Calculated properties

We ran EAM (force field) on Pt₃Pd₂ (R3̄m, no. 166) and found that its Hill-averaged shear modulus G_H is 63.88 GPa, its polycrystalline Young's modulus (Hill) is 177.6 GPa, its C11 is 378.2 GPa, its C12 is 232.7 GPa, its C13 is 212.7 GPa and its C33 is 356.7 GPa.

We ran rigid-ion Morse (force field) on ordered Mg₀.₅Zn₀.₅O (P4/mmm, no. 123) and found that its Hill-averaged shear modulus G_H is 106.4 GPa, its polycrystalline Young's modulus (Hill) is 266.1 GPa, its alloy formation enthalpy from the Fm3̄m parent compounds MgO and ZnO is 3.407 meV/atom, its Voigt-Reuss-Hill Poisson ratio ν_VRH is 0.251, its longitudinal sound speed in the polycrystalline material is 7.669 km/s and its transverse sound velocity v_t of the polycrystalline aggregate is 4.423 km/s.

When NbTaV2Se8 (P-1) is calculated with PET-OMat-S (machine-learned potential), the Hill-averaged shear modulus G_H is 44.14 GPa, the polycrystalline Young's modulus (Hill) is 102.1 GPa, the highest Γ-point phonon frequency of the simulation cell is 266.9 cm-1, the alloy formation enthalpy from the C2/m parent compounds NbV₃Se₈ and NbTa₃Se₈ is -4.161 meV/atom, the Voigt-Reuss-Hill Poisson ratio ν_VRH is 0.156 and the longitudinal sound speed in the polycrystalline material is 4.077 km/s.

We ran SevenNet-l3i5 (machine-learned potential) on Zr₂SO₃ (Pmn2₁, no. 31) and found that its Hill-averaged shear modulus G_H is 49.39 GPa, its polycrystalline Young's modulus (Hill) is 134.4 GPa, its highest Γ-point phonon frequency of the simulation cell is 597.8 cm-1, its Voigt-Reuss-Hill Poisson ratio ν_VRH is 0.360, its longitudinal sound speed in the polycrystalline material is 6.199 km/s and its transverse sound velocity v_t of the polycrystalline aggregate is 2.896 km/s.

We ran PBEsol+D3 on CuAu-ordered Ga2AsP (P-4m2) and found that its Hill-averaged shear modulus G_H is 45.84 GPa, its polycrystalline Young's modulus (Hill) is 115.9 GPa, its alloy formation enthalpy from the F4̄3m parent compounds GaAs and GaP is 6.585 meV/atom, its Voigt-Reuss-Hill Poisson ratio ν_VRH is 0.264, its longitudinal sound speed in the polycrystalline material is 5.484 km/s and its transverse sound velocity v_t of the polycrystalline aggregate is 3.105 km/s.

When CoCu (P6̄m2, no. 187) is calculated with MEAM (force field), the Hill-averaged shear modulus G_H is 63.61 GPa, the polycrystalline Young's modulus (Hill) is 172.3 GPa, the C11 is 297.4 GPa, the C12 is 152.4 GPa, the C13 is 146.6 GPa and the C33 is 287.8 GPa.

We ran PET-OMat-S (machine-learned potential) on HfTa₂C₃ (P3̄m1, no. 164) and found that its Hill-averaged shear modulus G_H is 188.6 GPa, its polycrystalline Young's modulus (Hill) is 462.9 GPa, its C11 is 522.3 GPa, its C12 is 148.9 GPa, its C13 is 178.1 GPa and its C33 is 494.0 GPa.

We ran RPBE on ordered Sc₀.₂₅Al₀.₇₅N (Pm3̄m, no. 221) and found that its Hill-averaged shear modulus G_H is 174.7 GPa, its polycrystalline Young's modulus (Hill) is 413.7 GPa, its alloy formation enthalpy from the Fm3̄m parent compounds ScN and AlN is 166.5 meV/atom, its Voigt-Reuss-Hill Poisson ratio ν_VRH is 0.184, its longitudinal sound speed in the polycrystalline material is 10.68 km/s and its transverse sound velocity v_t of the polycrystalline aggregate is 6.647 km/s.

We ran PET-OMAD-S (machine-learned potential) on Cu2SeS3 (Pm) and found that its Hill-averaged shear modulus G_H is 28.00 GPa, its polycrystalline Young's modulus (Hill) is 75.88 GPa, its highest Γ-point phonon frequency of the simulation cell is 487.9 cm-1 and its alloy formation enthalpy from the Pnnm parent compounds CuS₂ and CuSe₂ is 14.38 meV/atom.

We ran PET-OMat-S+D3(BJ) (machine-learned potential) on Mo₂S₂SeTe (Cm, no. 8) and found that its Hill-averaged shear modulus G_H is 39.22 GPa, its polycrystalline Young's modulus (Hill) is 96.83 GPa and its Voigt-Reuss-Hill Poisson ratio ν_VRH is 0.234.

When ordered In₀.₇₅Ga₀.₂₅N (P4̄3m, no. 215) is calculated with SevenNet-l3i5+D3(BJ) (machine-learned potential), the Hill-averaged shear modulus G_H is 55.76 GPa, the polycrystalline Young's modulus (Hill) is 147.9 GPa, the alloy formation enthalpy from the F4̄3m parent compounds InN and GaN is 22.09 meV/atom, the Voigt-Reuss-Hill Poisson ratio ν_VRH is 0.326, the empirically predicted hardness H_V is 8.419 GPa and the longitudinal sound speed in the polycrystalline material is 5.693 km/s.

We ran PBE on c-silicon and found that its Hill-averaged shear modulus G_H is 62.71 GPa, its polycrystalline Young's modulus (Hill) is 152.3 GPa, its C11 is 153.3 GPa, its C12 is 56.84 GPa, its C44 is 74.77 GPa and its Voigt-Reuss-Hill Poisson ratio ν_VRH is 0.215. In the lab, it shows a shear modulus of 68.9 GPa, a Young's modulus of 170 GPa (single crystal, LSI chip), a C11 of 165.8 GPa (diamond cubic, single crystal, 298 K, p-type, 410 ohm cm), a C12 of 63.9 GPa (diamond, single crystal, pure), a C44 of 79.6 GPa (single crystal, 298 K, adiabatic) and a Poisson's ratio of 0.28 (298 K).